Calculated properties

crystal; space group; theory; result
Sr2RhIrSi2; P-4m2; r2SCAN+rVV10; "shear modulus μ 35.7 GPa; modulus of elasticity in tension 83.9 GPa; Poisson's coefficient ν 0.18; crystal density 6.02 g/cm^3; bulk modulus 27.6 GPa; elastic anisotropy (universal index) 3.9"
BaNi2Rh; R-3m; r²SCAN; "average Bader charge of Ba 1.23 e; average Bader charge of Ni -0.26 e; average Bader charge of Rh -0.71 e"
NaMgAlH6; P42nm; HSE06; "computed smallest direct gap 4.04 eV; computed Eg (with SOC) 3.88 eV"
C8H14O12Zn; P-1; r2SCAN+rVV10; "Zn-site Vzz -2.75 ×10²¹ V/m²; asymmetry parameter of the electric field gradient at Zn 0.80; abs(CQ) for Zn 8.11 MHz; highest Zn NQR frequency 2.22 MHz"